[transition-state theory with Eckart tunneling on ωB97M-V//ωB97X-D3(BJ)] gas-phase reaction HfI4 + SiF(OSiH3)3 → HfFI3 + SiI(OSiH3)3, second reactant: a molecular model of a fluoride; surface modeled: silica (remark: not checked against measurements; another of the model's groups binds in the highest saddle, which may lie too low): common logarithm of the limiting high-pressure reaction probability per collision at 100 °C = -13.5, common logarithm of the limiting high-pressure reaction probability per collision at 200 °C = -12.2, common logarithm of the limiting high-pressure reaction probability per collision at 300 °C = -11.2, common logarithm of the limiting high-pressure reaction probability per collision at 400 °C = -10.5
[transition-state theory with Eckart tunneling on ωB97M-V//ωB97X-D3(BJ)] gas-phase reaction Hf(CH3)2Cp2 + Si(OH)(CH3)(OSiH3)2 → Hf(OSi(CH3)(OSiH3)2)(CH3)Cp2 + CH4, second reactant: a molecular model of a silanol beside a methyl; surface modeled: a low-k organosilicate (remark: not checked against measurements; overstated, as the saddle lies below the reactants): common logarithm of the limiting high-pressure reaction probability per collision at 100 °C = -9.4, common logarithm of the limiting high-pressure reaction probability per collision at 200 °C = -9.3, common logarithm of the limiting high-pressure reaction probability per collision at 300 °C = -9.2, common logarithm of the limiting high-pressure reaction probability per collision at 400 °C = -9.2
[transition-state theory with Eckart tunneling on ωB97M-V//ωB97X-D3(BJ)] bimolecular gas-phase insertion step SiCl2 + TiCl4 → Ti(SiCl3)Cl3 (remark: this method missed its lab check on rates; a lower saddle may exist; overstated, as the saddle lies below the reactants; may be far slower at low pressure): common logarithm of the limiting high-pressure reaction probability per collision at 100 °C = -3.4, common logarithm of the limiting high-pressure reaction probability per collision at 200 °C = -3.7, common logarithm of the limiting high-pressure reaction probability per collision at 300 °C = -3.9, common logarithm of the limiting high-pressure reaction probability per collision at 400 °C = -4.0
[transition-state theory with Eckart tunneling on ωB97M-V//ωB97X-D3(BJ)] the gas-phase reaction CoCp(CO) + Si(OH)(OSiH3)3 → CoH(OSi(OSiH3)3)Cp(CO), second reactant: a molecular model of a lone silanol; surface modeled: silica (remark: not checked against measurements; needs a change of spin, so may be far slower): log10(k_∞/k_coll) at 100 °C on the singlet surface = -20.0, log10(k_∞/k_coll) at 200 °C on the singlet surface = -17.7, log10(k_∞/k_coll) at 300 °C on the singlet surface = -16.1, log10(k_∞/k_coll) at 400 °C on the singlet surface = -15.0
[transition-state theory on rev-vdW-DF2//r2SCAN+rVV10] bare W(110), reaction [CH3S]* + MoCl5 → Cl* + [CH3S]MoCl4 at a full inhibitor layer of methanethiol (bound by MeSH → CH3S* + ½ H2; 8.1 per nm²), less one molecule per cell,, 1.48 nm² cell, gas at 10 Pa (remark: not checked against measurements; each molecule is taken to wait as the bound ion; from a constrained structure, not a true saddle; the products lie above the transition state; the reference layer relaxed to a lower form; with estimated vibrations): log10 of the reactive uptake coefficient at 400 °C = -2.7
[transition-state theory on optB88-vdW//r2SCAN+rVV10] bare molybdenum(110), reaction Mo(C6H6)2 → C12H11Mo* + H* (by C-H scission) at a full inhibitor layer of bis(dimethylamino)dimethylsilane (bound by SiMe2(NMe2)2 → SiC6H17N2* + ½ H2; 2.0 per nm²), less one molecule per cell,, 1.54 nm² supercell, gas pressure 10 Pa (remark: not checked against measurements; a structure isn't fully relaxed; an unconfirmed saddle; its electronic state is in doubt; the inhibitors move aside, over an unknown barrier; with estimated vibrations): log10 of the reactive uptake coefficient at 250 °C = 0.0
[transition-state theory on r2SCAN+rVV10] bare WC(0001), ending in W, reaction MoOCl4 → MoOCl3* + Cl*, 0.88 nm² cell, gas at 10 Pa (remark: this method missed its lab check on sticking probabilities; an upper limit; no saddle was found): log10 of the reactive uptake coefficient at 250 °C = 0.0
[transition-state theory with Eckart tunneling on ωB97M-V//ωB97X-D3(BJ)] gas-phase reaction SiCl3(CH2CH2CH3) + Si(OOH)(OSiH3)3 → Si(OSiH3)3(OOSiCl2(CH2CH2CH3)) + HCl, second reactant: a molecular model of a hydroperoxide; surface modeled: silica (remark: not checked against measurements): common logarithm of the limiting high-pressure reaction probability per collision at 100 °C = -19.6, common logarithm of the limiting high-pressure reaction probability per collision at 200 °C = -17.2, common logarithm of the limiting high-pressure reaction probability per collision at 300 °C = -15.6, common logarithm of the limiting high-pressure reaction probability per collision at 400 °C = -14.5
[transition-state theory with Eckart tunneling on ωB97M-V//ωB97X-D3(BJ)] gas-phase reaction MoOF4 + SiH(NH2)3 → MoH(OSi(NH2)3)F4, second reactant: a molecular model of a hydride on nitride; surface modeled: silicon nitride (remark: not checked against measurements; another of the model's groups binds in the highest saddle, which may lie too low): common logarithm of the limiting high-pressure reaction probability per collision at 100 °C = -16.4, common logarithm of the limiting high-pressure reaction probability per collision at 200 °C = -14.4, common logarithm of the limiting high-pressure reaction probability per collision at 300 °C = -13.1, common logarithm of the limiting high-pressure reaction probability per collision at 400 °C = -12.1
[transition-state theory with Eckart tunneling on ωB97M-V//ωB97X-D3(BJ)] exchange reaction MoOCl4(g) + SiH2Cl2(g) → MoH(O)Cl3(g) + SiHCl3(g) (remark: not checked against measurements): common logarithm of the limiting high-pressure reaction probability per collision at 100 °C = -15.6, common logarithm of the limiting high-pressure reaction probability per collision at 200 °C = -13.5, common logarithm of the limiting high-pressure reaction probability per collision at 300 °C = -12.2, common logarithm of the limiting high-pressure reaction probability per collision at 400 °C = -11.2
[transition-state theory with Eckart tunneling on ωB97M-V//ωB97X-D3(BJ)] W(CO)5 + HCl → WHCl(CO)5 (gas phase, oxidative addition) (remark: this method missed its lab check on rates; overstated, as the saddle lies below the reactants; may be far slower at low pressure): common logarithm of the limiting high-pressure reaction probability per collision at 100 °C = -0.2, common logarithm of the limiting high-pressure reaction probability per collision at 200 °C = -0.6, common logarithm of the limiting high-pressure reaction probability per collision at 300 °C = -1.1, common logarithm of the limiting high-pressure reaction probability per collision at 400 °C = -1.4
[transition-state theory with Eckart tunneling on ωB97M-V//ωB97X-D3(BJ)] exchange reaction AlH(CH3)2(g) + SiH2Cl2(g) → AlH2(CH3)(g) + SiHCl2CH3(g) (remark: not checked against measurements): common logarithm of the limiting high-pressure reaction probability per collision at 100 °C = -16.2, common logarithm of the limiting high-pressure reaction probability per collision at 200 °C = -14.1, common logarithm of the limiting high-pressure reaction probability per collision at 300 °C = -12.7, common logarithm of the limiting high-pressure reaction probability per collision at 400 °C = -11.7
[transition-state theory with Eckart tunneling on ωB97M-V//ωB97X-D3(BJ)] exchange reaction RhCl(CO)2(g) + AlH(CH3)2(g) → RhH(CO)2(g) + Al(CH3)2Cl(g) (remark: not checked against measurements; in ωB97M-V at 300 °C it's limited by collisions, so only an upper bound; overstated, as the saddle lies below the reactants; the pair may be trapped as a complex): common logarithm of the limiting high-pressure reaction probability per collision at 100 °C = 0.0, common logarithm of the limiting high-pressure reaction probability per collision at 200 °C = 0.0, common logarithm of the limiting high-pressure reaction probability per collision at 300 °C = 0.0, common logarithm of the limiting high-pressure reaction probability per collision at 400 °C = 0.0
[transition-state theory with Eckart tunneling on ωB97M-V//ωB97X-D3(BJ)] the gas-phase protolysis NbCl5 + HN(CH3)2 → Nb(N(CH3)2)Cl4 + HCl (remark: this method missed its lab check on rates): common logarithm of the limiting high-pressure reaction probability per collision at 100 °C = -10.0, common logarithm of the limiting high-pressure reaction probability per collision at 200 °C = -9.0, common logarithm of the limiting high-pressure reaction probability per collision at 300 °C = -8.2, common logarithm of the limiting high-pressure reaction probability per collision at 400 °C = -7.7
[transition-state theory with Eckart tunneling on ωB97M-V//ωB97X-D3(BJ)] gas-phase conversion of NbBr5 to NbBr4Cl via protonolysis by HCl with release of HBr (remark: this method missed its lab check on rates): common logarithm of the limiting high-pressure reaction probability per collision at 100 °C = -7.4, common logarithm of the limiting high-pressure reaction probability per collision at 200 °C = -6.7, common logarithm of the limiting high-pressure reaction probability per collision at 300 °C = -6.2, common logarithm of the limiting high-pressure reaction probability per collision at 400 °C = -5.8
[transition-state theory on optB88-vdW//r2SCAN+rVV10] bare ruthenium(0001), reaction C3H8ClSi* + H2 → SiMe3Cl + H* at a full inhibitor layer of chlorotrimethylsilane (bound by SiMe3Cl → SiC3H8Cl* + ½ H2; 1.9 per nm²), 1.57 nm² supercell, gas pressure 10 Pa (remark: r2SCAN+rVV10 missed its lab check on layers' densities and losses; a barrierless path may exist; a higher saddle may lie on the way; some of the layer's molecules broke further as it was packed; the reference surface relaxed to a lower form; the surface rearranged as it relaxed): log10 of the reactive uptake coefficient at 250 °C = -5.4
[transition-state theory on rev-vdW-DF2//r2SCAN+rVV10] a-Si3N4 surface bearing 4.3 NH2 groups and 4.3 NH groups per nm², reaction N-H* + HfI4 → N-HfI3* + HI, 1.16 nm² supercell, gas pressure 10 Pa (remark: this method missed its lab check on sticking probabilities; its edge-sharing tetrahedra may be unusually reactive; one patch of a glass that a learned potential made; the slab has a lower form): log10 of the reactive uptake coefficient at 250 °C = 0.0
[transition-state theory on optB88-vdW//r2SCAN+rVV10] bare TiN(100), reaction Mo(PhEt)2 → C16H19Mo* + H* (by C-H scission, on the surface's metal atoms; Mo(PhEt)2 = bis(ethylbenzene)molybdenum) at a full inhibitor layer of 3-hexyne (bound by hexyne → C6H9* + ½ H2; 2.8 per nm²), less one molecule per cell,, 1.78 nm² cell, gas at 10 Pa (remark: not checked against measurements; a structure isn't fully relaxed; an unconfirmed saddle; with estimated vibrations): log10 of the reactive uptake coefficient at 250 °C = -8.0
[transition-state theory on rev-vdW-DF2//r2SCAN+rVV10] hydroxylated monoclinic ZrO2(-111) facet bearing 4.5 bridging OH groups per square nanometer, reaction O-H* + MoO2Cl2 → O-MoO2Cl* + HCl at a full inhibitor layer of acetylacetone (enol) (bound by Hacac + OH* → C5H7O2* + H2O; 3.0 per nm²), less one molecule per cell,, 1.33 nm² supercell, gas pressure 10 Pa (remark: not checked against measurements; from a constrained structure, not a true saddle; the reference layer relaxed to a lower form; with estimated vibrations): log10 of the reactive uptake coefficient at 400 °C = 0.0
[transition-state theory on optB88-vdW//r2SCAN+rVV10] bare TiSi2 (C54) (001), reaction MoO2Cl2 → MoO2Cl* + Cl* at a full inhibitor layer of trimethoxy(propyl)silane (bound by Si(nPr)(OMe)3 → SiC5H13O2* + CH3O*; 1.3 per nm²), less one molecule per cell,, 1.57 nm² supercell, gas pressure 10 Pa (remark: not checked against measurements; an upper limit; the inhibitors move aside, over an unknown barrier; the slab has a lower form; with estimated vibrations): log10 of the reactive uptake coefficient at 400 °C = 0.0
[transition-state theory with Eckart tunneling on ωB97M-V//ωB97X-D3(BJ)] exchange reaction WBr5(g) + Si2H6(g) → WHBr4(g) + SiH3SiH2Br(g) (remark: not checked against measurements; strong spin-orbit coupling is left out): common logarithm of the limiting high-pressure reaction probability per collision at 100 °C = -12.0, common logarithm of the limiting high-pressure reaction probability per collision at 200 °C = -10.7, common logarithm of the limiting high-pressure reaction probability per collision at 300 °C = -9.9, common logarithm of the limiting high-pressure reaction probability per collision at 400 °C = -9.2
[transition-state theory with Eckart tunneling on ωB97M-V//ωB97X-D3(BJ)] gas-phase reaction HfCp2Cl2 + Si(OH)3(Si(OH)3) → Hf(Si(OH)3)Cp2Cl + SiCl(OH)3, second reactant: a molecular model of an oxygen vacancy, which is an Si-Si bond; surface modeled: silica (remark: not checked against measurements; another of the model's groups binds in the highest saddle, which may lie too low): common logarithm of the limiting high-pressure reaction probability per collision at 100 °C = -22.0, common logarithm of the limiting high-pressure reaction probability per collision at 200 °C = -19.2, common logarithm of the limiting high-pressure reaction probability per collision at 300 °C = -17.3, common logarithm of the limiting high-pressure reaction probability per collision at 400 °C = -16.0
[transition-state theory with Eckart tunneling on ωB97M-V//ωB97X-D3(BJ)] gas-phase silylation Ru(EtCp)(dmpd) + SiH4 → Ru(EtCp)(SiH3) + Hdmpd, Hdmpd: 2,4-dimethyl-1,3-pentadiene, dmpd: 2,4-dimethylpentadienyl (remark: not checked against measurements; in ωB97M-V at 300 °C it's limited by the products' separation, so only an upper bound): common logarithm of the limiting high-pressure reaction probability per collision at 100 °C = -25.8, common logarithm of the limiting high-pressure reaction probability per collision at 200 °C = -19.4, common logarithm of the limiting high-pressure reaction probability per collision at 300 °C = -15.3, common logarithm of the limiting high-pressure reaction probability per collision at 400 °C = -12.4
[transition-state theory with Eckart tunneling on ωB97M-V//ωB97X-D3(BJ)] gas-phase abstraction Rh(Me-amd)(CO)2 + H → Rh(CH3NC(CH3)NCH2)(CO)2 + H2, Me-amd: N,N'-dimethylacetamidinate (remark: not checked against measurements): common logarithm of the limiting high-pressure reaction probability per collision at 100 °C = -4.2, common logarithm of the limiting high-pressure reaction probability per collision at 200 °C = -3.9, common logarithm of the limiting high-pressure reaction probability per collision at 300 °C = -3.6, common logarithm of the limiting high-pressure reaction probability per collision at 400 °C = -3.4